Calculated properties

## In2O (P63mc)
MS-PBEl results
calculated band-gap energy: 0.00 eV